Simulation summary

[MS1] orthorhombic AuRu2Y5 (Fmmm), neutral Y antisite on the Ru site (Y(Ru)) (site 2 of 2), 32-atom cell, from the pure elements (remark: doubtful: it includes the strain energy of another functional's geometry): defect formation energy = 2.67 eV
[hybrid DFT (HSE06)] orthorhombic Cs2Ga3 (Fmmm), neutral F at an interstitial site (F(i)), 30-atom cell, Cs-rich (remark: doubtful: it includes the strain energy of another functional's geometry): defect formation energy = -3.98 eV
[r2SCAN+D3(BJ)] monoclinic F5Pd (C2/c), neutral interstitial F (F(i)), 36-atom cell, Pd-rich: defect formation energy = 1.92 eV
[vdW-DF2] rhombohedral As4BiLa5 (R-3m), neutral La monovacancy (V(La)) (site 2 of 3), 40-atom cell, from the pure elements (remark: doubtful: it includes the strain energy of another functional's geometry): defect formation energy = 4.56 eV
[DFT-PBEsol] Ba4Au5Ge3 (Cm), neutral Ba vacancy (next to 6 Au, 1 Ba and 6 Ge), 36-atom cell, from the pure elements: defect formation energy = 2.98 eV
[DFT (LDA)] Hf2TaNbO8 (Cmm2), neutral Hf vacancy (site 2 of 2), 24-atom cell, from the pure elements (remark: doubtful: it includes the strain energy of another functional's geometry): defect formation energy = 3.42 eV
[MS1] tetragonal MnSb2Yb (P4/nmm), neutral Mn monovacancy (V(Mn)), 32-atom cell, from the pure elements (remark: doubtful: it includes the strain energy of another functional's geometry): defect formation energy = 0.08 eV
[WC] hexagonal Al3AuRh2Zr3 (P-62m), neutral Au antisite on the Zr site (Au(Zr)), 27-atom cell, from the pure elements (remark: doubtful: it includes the strain energy of another functional's geometry): defect formation energy = 1.56 eV
[r2SCAN+SOC] monoclinic BiLiSe4Sn2 (P2/m), neutral Li antisite on the Bi site (Li(Bi)), 32-atom cell, from the pure elements (remark: doubtful: it includes the strain energy of another functional's geometry): defect formation energy = -1.49 eV
[hybrid DFT (HSE06)] tetragonal Ge4Pd3RhY2 (P-4m2), neutral Pd monovacancy (V(Pd)) (4-fold site), 40-atom cell, from the pure elements (remark: doubtful: it includes the strain energy of another functional's geometry): defect formation energy = 2.18 eV
[hybrid DFT (HSE06)] hexagonal CRhV2 (P63/mmc), neutral vanadium monovacancy (v(V)), 32-atom cell, from the pure elements (remark: doubtful: it includes the strain energy of another functional's geometry): defect formation energy = 4.22 eV
[DFT (LDA)] rhombohedral Ga4In3P7 (R3m), neutral P antisite on the Ga site (P(Ga)) (site 1 of 4), 42-atom cell, from the pure elements (remark: doubtful: it includes the strain energy of another functional's geometry): defect formation energy = 2.50 eV
[PET-OMat-S (machine-learned potential)] monoclinic AgNaSe4Y2 (P2/m), neutral Ag monovacancy (V(Ag)), 32-atom cell, from the pure elements: defect formation energy = 0.18 eV
[DFT (r2SCAN)] tetragonal AlAu2InPd2Ti2 (P-4m2), neutral Au antisite on the In site (Au(In)), 32-atom cell, from the pure elements: defect formation energy = 0.33 eV
[DFT (LDA)] trigonal Ca2I6Pb (P-31m), neutral I monovacancy (V(I)), 27-atom cell, from the pure elements: defect formation energy = 3.65 eV
[SOGGA] tetragonal As3CuIr4La2 (P-4m2), neutral interstitial As (As(i)), 30-atom cell, from the pure elements (remark: doubtful: it includes the strain energy of another functional's geometry): defect formation energy = 1.93 eV
[DFT-PBEsol] monoclinic Au2K3P2Rb (Pm), neutral Au antisite on the Rb site (Au(Rb)), 32-atom cell, from the pure elements: defect formation energy = 0.53 eV
[hybrid DFT (HSE06)] GaAl3Sb4 (P3m1), neutral Sb-on-Ga antisite, 32-atom cell, from the pure elements (remark: doubtful: it includes the strain energy of another functional's geometry): defect formation energy = 1.88 eV
[DFT-PBEsol] rhombohedral CoMo2RuTa4 (R-3m), neutral Ta monovacancy (V(Ta)) (next to 1 Co, 4 Mo and 3 Ru), 32-atom cell, from the pure elements: defect formation energy = 3.72 eV
[hybrid DFT (HSE06)] Zr3CuAl3Si2 (P31m), neutral Si-on-Al antisite, 54-atom cell, from the pure elements (remark: doubtful: it includes the strain energy of another functional's geometry): defect formation energy = 0.69 eV
[DFT (r2SCAN)] tetragonal ordered Ge0.375Si0.625 (P-4m2), neutral Si monovacancy (V(Si)) (next to 4 Si), 32-atom cell, Ge-rich: defect formation energy = 3.75 eV
[r2SCAN+SOC] hexagonal Mg15Sb (P-6m2), neutral Mg monovacancy (V(Mg)) (site 2 of 5), 48-atom cell, Sb-rich (remark: doubtful: it includes the strain energy of another functional's geometry): defect formation energy = 0.97 eV
[DFT (r2SCAN)] rhombohedral AcHO (R-3m), neutral interstitial Ac (Ac(i)), 24-atom cell, from the pure elements: defect formation energy = 5.26 eV
[DFT (r2SCAN)] Si5C (P2/m), neutral C vacancy, 24-atom cell, C-rich: defect formation energy = 0.40 eV